DD-PBE0 on HSE06 geometries predicts that a complex of sulfur on a lattice site and sulfur on a lattice site in C in Fd-3m (charge +1, spin 1/2, about C2h symmetry, nucleus: S with 3 C at 1.67 to 1.73 Å and 1 S at 1.70 Å, part of the defect and with the most spin, mean of 2 alike) has an e²Qq/h of ³³S of 11.2 MHz and a N↑ − N↓ in the atom's Voronoi cell of 0.208 electrons.
HSE gives a complex of a substitutional sulfur impurity at the oxygen site and a substitutional tantalum impurity at the hafnium site in monoclinic HfO₂ in P2₁/c (charge -1, spin 1, on the O site with 3 Hf at a mean 2.08 Å, about C1 symmetry, nucleus: S with 1 Ta at 2.33 Å, 3 Hf at 2.37 to 3.07 Å and 1 O at 2.68 Å, part of the defect, 2.33 Å from the atom with the most spin) an e²Qq/h of ³³S of -6.87 MHz, a η of 0.65, a N↑ − N↓ in the atom's Voronoi cell of 0.058 electrons, a PAW-sphere s spin population of the atom of -0.003 electrons, a p-orbital spin population in the atom's PAW sphere of -0.015 electrons and an atomic d spin population ρd (PAW sphere) of 0.020 electrons.
PBEsol on HSE06 geometries gives S on N's site next to a vacancy of Al in wurtzite AlN in P63mc (charge -1, spin 1/2, about C1 symmetry, nucleus: S with 3 Al at 2.21 to 2.24 Å, part of the defect, 3.0 Å from the atom with the most spin) an e²Qq/h of ³³S of 4.66 MHz and a N↑ − N↓ in the atom's Voronoi cell of 0.046 electrons.